Simulation summary

At the r²SCAN level, Ca1 Ir4 Zn8 (I4/mmm) shows a formation enthalpy of -0.36 eV/atom. At the r2SCAN+rVV10 level, the (11-20) surface of Sc6CdTe2 (P-62m) shows an E_surf of 1.23 J/m². According to r²SCAN, Sr9Ca17SnO27 (R3m) has a formation enthalpy of -3.02 eV/atom. According to r²SCAN, the (010) Lu1 Ni1 Ru1 surface (Imma) (NM calculation) has an E_surf of 2.10 J/m². At the r2SCAN+rVV10 level, Al1 Li4 Mg1 (Immm) shows an atomic volume of 17.9 Å^3/atom. At the r²SCAN level, the (101̄0) Ga1 Rh1 Ta1 surface (P6₃/mmc) shows an E_surf of 2.17 J/m². According to HSE, Ga2SbAs (I-42d) has a calculated E_gap of 1.07 eV. In experiments on GaAs0.5Sb0.5 (alloy, F-43m), the band gap is 0.81 eV. At the r²SCAN level, the (100) Be2 Mg1 Zr2 surface (P4/mbm) shows an E_surf of 1.92 J/m². At the GGA-PBEsol level, Sc2Rh6P (Fm-3m) shows a density of 9.11 g/cc, a formation energy ΔEcp relative to the most competing phases of -23 meV per atom and an electronic DOS g(EF) of 0.80 per eV per atom. According to r2SCAN+rVV10, As2 Mg2 Zn1 (P3m1) has a formation enthalpy of -0.60 eV/atom. According to r2SCAN+rVV10, a neutral Sb vacancy in CeRhIn4Sb (P4/mmm) has a change in total cell magnetization due to one vacancy of 0.00 μ_B. At the an optimally tuned hybrid (PBE-based) level, BiTeCl (bismuth tellurium chloride) (P6₃mc) shows a SR exact-exchange weight from optimal tuning of 27.0 % and a position variance ⟨r²⟩ − ⟨r⟩² of the tuning Wannier function of 4.56 Å². According to HSE, Al2 Ga1 In1 O6 (C2/m) has a calculated smallest direct gap of 4.39 eV. According to r²SCAN, La3 Ni4 Si4 (Immm) has a mean formation energy of a set of vacancies of 1.67 eV. At the RPBE level, the (110) Co2 Fe1 surface (I4/mmm) (slab: large) shows a RPBE ΔE_ads(*O) of -0.264 eV. At the GGA-PBEsol level, SrIn3 (P63/mmc) shows a formation enthalpy of -0.37 eV/atom. At the r2SCAN+rVV10 level, ilmenite-type sodium metaniobate shows a formation enthalpy of -2.77 eV/atom. When NaNbO3 (orthorhombic, Pbcm) is measured, the formation enthalpy is -1287 kJ/mol, or -2.668 eV/atom (298 K). At the r2SCAN+U with independent particles and r2SCAN+U's gap level, Ba8 Cr7 F40 La1 (P1) (gap: own, wavelength: 589, thickness: 500) shows an abs. coeff. (589 nm) of 0.00 per μm, a maximum theoretical power conversion efficiency (PCE) of a solar absorber layer 500 nm thick of 0.0 %, a high-frequency dielectric constant ε∞ in the independent-particle approximation of 2.62 and a constringence of 51.4. At the r²SCAN level, Ag8 Cu8 Ge8 Hg7 Ni1 S32 (C2) shows a net magnetic moment μ of 0.00 μ_B/atom. According to HSE06 with spin-orbit coupling where it matters, at 300 K, Ga2 Sn1 Te4 (I4̄) has a density of states effective mass of holes calculated with the HSE06 hybrid functional of 1.71 mₑ. According to r²SCAN, Al1 Hf3 (P6₃/mmc) has a formation enthalpy of -0.24 eV/atom. According to r²SCAN, La2In (P-6m2) has an atomic volume of 33.3 Å^3/atom. At the r2SCAN+rVV10 level, C2 Ge1 Zr4 (Cmcm) shows a G-modulus of 102 GPa and an elastic modulus of 255 GPa. According to r²SCAN, the (001) As1 In1 Pd5 surface (P4/mmm) has an E_surf of 1.50 J/m².